Calculated properties

When Cu₂CoSbO₅ in C2 is calculated with r2SCAN+U+rVV10 (remark: the magnetic order is undecided), the magnetization M is 0.05 μB/atom.

When Sc3InSe4 in R-3m is calculated with r2SCAN+rVV10, the magnetization M is 0.00 μB/atom.

When the manganese titanium telluride MnTiTe₂ in P2₁/c is calculated with r2SCAN+rVV10, the magnetization M is 0.00 μB/atom.

We ran r2SCAN+rVV10 on AgC₂Sb in P-1 and found that its magnetization M is 0.00 μB/atom.

We ran r2SCAN+U+rVV10 on BiCoMn2O6 in P21/c (remark: the magnetic order is undecided) and found that its magnetization M is 0.40 μB/atom.

When the lithium vanadium oxide Li₂V₃O₅ in C2/m is calculated with r2SCAN+U, the magnetization M is 0.00 μB/atom.

We ran r2SCAN+U on the sodium lanthanum copper oxide NaLaCu₂O₄ in I4/mmm and found that its magnetization M is 0.00 μB/atom.

When the barium iron chromium oxide Ba₂FeCrO₅ in Cm is calculated with r2SCAN+U, the magnetization M is 0.00 μB/atom.

We ran DFT (r2SCAN) on the zinc gallium titanium oxide ZnGa₂TiO₆ in R3 and found that its magnetization M is 0.00 μB/atom.

We ran DFT (r2SCAN) on the yttrium titanium nitride YTi₃N₅ in Pbcm and found that its magnetization M is 0.00 μB/atom.

We ran r2SCANh on the barium hafnium selenide BaHfSe₃ in Pnma and found that its magnetization M is 0.00 μB/atom.

When ZnNiSb₂S₅ in Cm is calculated with r2SCAN+rVV10, the magnetization M is 0.00 μB/atom.

When the mercury thorium molybdenum selenide HgThMoSe₆ in P-4 is calculated with r2SCAN+rVV10, the magnetization M is 0.00 μB/atom.

We ran DFT (r2SCAN) on Cd₄P₂I₃ in Pa-3 and found that its magnetization M is 0.00 μB/atom.

We ran r2SCAN+rVV10 on the scandium titanium tin oxide Sc₂TiSnO₆ in Ibca and found that its magnetization M is 0.00 μB/atom.

When the Mg-Cu-Zn compound MgCuZn₃ in P-3m1 is calculated with DFT (r2SCAN), the magnetization M is 0.00 μB/atom.